DFT results

* Ga3ScAl2N6 (space group P31m): GGA-PBE energy of formation -0.96 eV/atom
* tetragonal TaNbC2 (space group P4/mmm, no. 123), Cr substituting for Nb, on 1 of 8 sublattice sites: vdW-DF-cx density of states within about 0.4 eV of the Fermi level 0.371 states/eV per atom, spin polarisation near the Fermi level 8.05 %, net spin moment of the cell 1.567 μB, largest spin moment on one atom 1.822 μB
* skutterudite LaOs4As12, neutral native As interstitial, 34-atom supercell, elemental reference states: GGA-PBEsol defect formation energy 2.58 eV
* cubic KNa3 (space group Fm-3m, no. 225): PW91 density of states within about 0.4 eV of the Fermi level 0.536 states/eV per atom
* (0 1 0)-oriented orthorhombic Pd2GeSi surface (space group Pmc2_1, no. 26), 18.8 Å slab: GGA-PBE surface energy 1.43 J/m2
* monoclinic In2Ga2AlAs2P3 (space group Cm, no. 8): SevenNet-l3i5 (machine-learned potential) volume 24.0 Å³/atom
* tetragonal BaPtSi3 (space group I4mm, no. 107), neutral Ba vacancy, 25-atom supercell, elemental reference states: GGA-PBEsol defect formation energy 3.66 eV
* orthorhombic HfNiGeSi (space group Pmn2_1, no. 31): AM05 calculated band gap 0.00 eV
* alpha-quartz BeF2 (space group P3121), Ga substituting for Be, 1 in 9: DFT-LDA (remark: doubtful: it includes the strain energy of another functional's geometry) substitution energy 4.78 eV
* lacunar spinel GaTa4Se8, neutral Ga on the Se site (3-fold site), 26-atom supercell, elemental reference states: PET-OMAD-S (machine-learned potential) defect formation energy 2.63 eV
* rhombohedral InGaAl2O6 (space group R3, no. 146), Zn substituting for Ga, on 1 of 4 sublattice sites: GGA-PBE largest spin moment on one atom 0.114 μB
* (1 0 0)-oriented orthorhombic SrSi surface (space group Cmcm, no. 63), 9.4 Å slab: PBE+D4 density of states within about 0.2 eV of the Fermi level 0.667 states/eV per atom